gaseous [SnF2]2 | PBE0-D3(BJ) | dipole moment 0.03 D | highest occupied molecular orbital (HOMO) energy -8.23 eV | theoretical frontier orbital energy gap 6.13 eV | zero-point correction 20.4 kJ/mol | S°(298 K) 395 J/(mol K) | harmonic frequency of the mode with the highest IR intensity 392 cm-1
amorphous SiO2 with 4.1×10¹⁴ OH/cm², reaction Ru(acac)2(CO)2 → Ru(acac)2(CO)* + CO (Ru(acac)2(CO)2 = bis(acetylacetonato)dicarbonylruthenium) at a full inhibitor layer of acetic acid (bound by AcOH + OH* → C2H3O2* + H2O; 3.4 per nm²), 1.45 nm² periodic slab, gas held at 10 Pa | transition-state theory on ωB97M-V//r²SCAN+rVV10 (remark: not checked against measurements; one patch of a glass that a learned potential made; the separated products may be too high; the slab has a lower form; with estimated vibrations) | Arrhenius-form activation energy for release of the gaseous product from the surface at 250 °C 0.42 eV | decadic logarithm of the rate constant for release of the gaseous product from the surface in s⁻¹ at 250 °C 11.8
organosilica glass (SiCOH) with Si:CH3 = 3:2 (model composition Si27C18O45H54), reaction Si-O + HF → Si-F + H-O of one molecule with one Si-O bond, in the product state for one 1.63 Å bond selected for its low-energy transition state, attacked Si coordinated to 3 O and 1 C, leaving O to 2 Si at 134° to that bond | r²SCAN+rVV10 (remark: the glass is a bond-switching model) | internuclear distance r between the attacked silicon and the leaving oxygen 3.28 Å | Si–F distance (attacked atom to the molecule's F) 1.60 Å | distance d(F–H) between the molecule's F and the H being transferred 2.97 Å | distance between the leaving O and the transferred H 0.97 Å
carbon-doped oxide (SiCOH) with one CH3 for every three Si (amorphous Si30C10O55H30 model), one HCl molecule, at the migration bottleneck of one glass model, centred 1.13 Å from the nearest atom before gas insertion, tightest contact 1.73 Å from guest H to host O | transition-state theory on r²SCAN+rVV10 (remark: not checked against measurements; the glass is a bond-switching model; may hold only below about 10^5 Pa; the top is approximate, as no saddle converged; uncertain by an order of magnitude or more; a real film may be far more permeable) | log10 of that cell's dilute-gas permeability in mol/(m s Pa) at 25 °C -22.7
nitrogen substituting for oxygen in amorphous indium gallium zinc oxide (In:Ga:Zn = 4:2:3), oxygen position formerly bound to one gallium (1.85 Å) and two indium atoms (2.09, 2.14 Å) | DD-PBE0 (remark: a learned potential made the glass; not checked against measurements, and a related check on crystals missed; one site in one model; includes a lasting rearrangement of the glass) | O vacancy filling energy relative to ½N2 (q = 0 empty, q = -1 filled, EF at the CBM, negative if exothermic) 0.32 eV | O vacancy filling energy relative to ½N2 (q = +2 empty, q = -1 filled, EF at the CBM, negative if exothermic) -0.31 eV
splitting of surface-bound MoOBr3 into surface-bound MoOBr2 and one bromine adatom on the molybdenum/silicon-terminated (110) face of tetragonal MoSi2 | optB88-vdW//rev-vdW-DF2 (remark: the same calculation in rev-vdW-DF2 missed its lab check) | activation energy (Ea) relative to the adsorbed reactant state 0.23 eV
gaseous MoCp2(OMe)2⁺, doublet, cation of: bis(cyclopentadienyl)dimethoxomolybdenum | ωB97X-D3(BJ) | zero point energy (ZPE) 7.023 eV
SiCl3CH2CHCH2 on the Si-terminated IrSi(011) surface (axes b < a < c) | RPBE//rev-vdW-DF2 (remark: the same calculation in rev-vdW-DF2 missed its lab check) | adsorption energy, with more negative values meaning stronger binding -0.09 eV | ΔEf [CH4(g)/SiH4(g)/HCl(g)/H2(g) reference] 1.04 eV
amorphous In-Ga-Zn oxide (In:Ga:Zn = 10:1:1), In atom (neighbours O at 2.10, 2.11, 2.13, 2.15 and 2.22 Å; nearest metal In at 3.18 Å; 2.35 Å from the defect) at an O vacancy (charge +1; the missing O was bonded to 4 In; nearest metals In at 2.2 Å, In at 2.2 Å, In at 2.3 Å, In at 2.3 Å and In at 3.4 Å) | r²SCAN (remark: a learned potential made the glass; it may ionize in a larger cell; this form is never the stable one in HSE06) | integrated s spin density within the atom's PAW sphere 0.008 electrons | p-projected spin density integrated over the atomic PAW sphere 0.005 electrons | on-site d spin population (PAW sphere) 0.004 electrons
monoclinic HfO2 (P21/c), Au incorporated on the Hf sublattice (AuHf), ground-state configuration in each charge state | DD-r²SCAN (remark: the supercell may bias an open shell's anisotropy; not checked against measurements) | biaxial strain coefficient of the formation energy ((001) plane, tensile strain positive) in charge state +2, Fermi energy at the valence-band maximum 80 meV/% | dE_f/dε (uniaxial stress ∥ [100], tensile ε > 0, q = +2, EF = E_VBM) 74 meV/%
gaseous Au(OH), name: hydroxogold | ωB97X-D3(BJ) | charge on the Au atom from Hirshfeld population analysis (HPA) 0.26 e | charge on the hydroxy group from Hirshfeld population analysis -0.26 e
Ti3SiC2 (P63/mmc), Ru migration by the vacancy mechanism, on Si's site, paired with a vacancy of Si | r²SCAN | q_Bader(Ru) at the transition state -1.21 e | m_Ru at the TS 0.0 Bohr magnetons | relaxation volume at the saddle point 5.9 Å^3 | shortest Ru–Si separation in the transition-state geometry 2.60 Å | shortest Ru–Ti separation in the transition-state geometry 2.64 Å